compound & space group & system & functional & remark & result \\
\hline
LiNbO₃ (lithium niobate) & Pm & point defect P_O (2-fold site), 1 in 18 & LDA & - & net spin moment of the cell 1 μB; largest spin moment on one atom 0.257 μB \\
ordered SnSi₁.₅Ge₁.₅C & C2 & point defect Ga_Sn, 1 in 6 & PBEsol & - & substitution energy -0.22 eV \\
Ti₅MnRh₄(101) surface & P4/mmm & 8.7 Å film & PBEsol & - & surface energy 2.71 J/m² \\
Ta₇VCr₂Rh₂ & Cm & - & OFR2 & - & calculated band gap 0.00 eV \\
Ta₁₂Ir₃Rh & Fm3̄ & - & PET-OMat-S (machine-learned potential) & - & volume 17.3 Å³ per atom \\
Ba2AuCu & R3m & (11-20) surface, 4.5 Å film & HSE06 & doubtful: it includes the strain energy of another functional's geometry & surface energy 0.49 J/m² \\
NbCl₂BrI & Immm & point defect V_Br⁰, 30-atom cell & BEEF-vdW & doubtful & calculated widest gap near the Fermi level 0.501 eV \\
CuMnBr6 & C2/m & neutral Br vacancy (site 2 of 2), 24-atom cell & rVV10 & - & density of states within about 0.4 eV of the Fermi level 0.521 states/eV per atom; spin polarisation near the Fermi level 27.28 %; net spin moment of the cell 8.854 μB; largest spin moment on one atom 3.455 μB \\
SrNi₂Al₉ & P6/mmm & point defect Cu_Ni, 1 in 12 & SevenNet-l3i5 (machine-learned potential) & - & substitution energy 1.31 eV \\
NbIr3 & Pm-3m & Ag substituting for Nb, 12.5% Ag & PBEsol & - & density of states within about 0.4 eV of the Fermi level 0.595 states/eV per atom \\
AlB2-type chromium diboride & - & point defect Rh_Cr, 1 in 8 & r2SCAN & - & lattice constant a 2.995 Å; lattice constant c 3.075 Å; mean distance from the doped site to its 12 nearest neighbours 2.352 Å; change in volume per atom 1.725 % \\
A15 Mo₃Sn & - & point defect Ta_Mo, 1 in 24 & r2SCAN & - & substitution energy -0.44 eV \\
Sr₄In₂Ga & R3̄m & - & PET-MAD-S 1.6 (machine-learned potential) & - & shear modulus (Hill average) 20.11 GPa; Young's modulus (Hill average) 47.71 GPa; elastic constant C11 53.01 GPa; elastic constant C12 13.38 GPa; elastic constant C13 9.72 GPa; elastic constant C33 56.53 GPa \\
TaNi2Al5 & I4/mmm & (100) surface, 7.9 Å film & r2SCAN & - & mean distance to the nearest neighbour 2.468 Å; distance between the film's outermost nuclei 6.065 Å; shortest distance between two atoms 2.323 Å \\
ordered Cu₂HgGeTe₃.₅S₀.₅ & P1 & - & PET-OMAD-S+D3(BJ) (machine-learned potential) & - & formation energy -0.03 eV per atom \\
Ca₂Ir₃ZnGa₄ & P4̄m2 & point defect Ga_Ir⁰ (4-fold site), 30-atom cell & LDA & - & density of states within about 0.4 eV of the Fermi level 0.433 states/eV per atom \\
ordered Sn₀.₂₅Si₀.₂₅Ge₀.₅ & Pm & point defect Ge_Sn⁰ (next to 3 Ge and 1 Sn), 32-atom cell, from the pure elements & PBEsol & - & formation energy -0.10 eV \\
La₃AlO & Cmcm & - & MS-PBEl & - & density of states within about 0.2 eV of the Fermi level 0.846 states/eV per atom \\
CuAl₂AsSe₂ & I4̄m2 & - & GW (G0W0@r2SCAN) & - & calculated widest gap near the Fermi level 1.353 eV; calculated gap between filled and empty levels 1.353 eV \\
L12 titanium trialuminide(111) surface & Pm3̄m & 4.6 Å film & HSE06 & doubtful & calculated smallest direct gap 0.531 eV \\
Heusler TaCo₂Al(110) surface & - & 6.2 Å film & HISS & - & calculated band gap 0.00 eV \\
Nb2VCN2 & Pm & - & HSE12s & - & density of states within about 0.4 eV of the Fermi level 0.375 states/eV per atom \\
Pb₃SeTe₂(110) surface & P4/nmm & 9.6 Å film & HSE06 & - & ionization energy 4.73 eV \\
CoGa₂(010) surface & Fddd & 6.5 Å film & AM05 & - & work function 4.38 eV \\
KIO2F2 & Pca21 & (100) surface, 8.3 Å film & r2SCAN+D4 & - & electron affinity 2.19 eV \\
Au3CuGa2 & Pmmn & (010) surface, 10.7 Å film & r2SCAN & - & surface energy 0.80 J/m² \\
HfPt₂Au(110) surface & P4/mmm & 9.7 Å film & r2SCAN+SOC & - & work function 4.84 eV \\
Ta₂Se₃(110) surface & P2₁/m & 8.9 Å film & LDA & doubtful: it includes the strain energy of another functional's geometry & surface energy 1.53 J/m² \\
ScRhPtZn & F-43m & (110) surface, 4.4 Å film & PBEsol+DMFT & - & calculated band gap 0.00 eV \\
Ti₃Ru₄Al & Pmmm & point defect Fe_Ru (next to 4 Al and 4 Ti), 1 in 16 & HSE06 & - & density of states within about 0.4 eV of the Fermi level 0.289 states/eV per atom \\
Zn₂ZrSn₃O₁₀ & Cm & - & SevenNet-0 (machine-learned potential) & - & formation energy -1.88 eV per atom \\
AgAuCl₄ (silver tetrachloroaurate) & C2/c & ultrathin sheet, 2 layers & r2SCAN & - & electron affinity 5.93 eV \\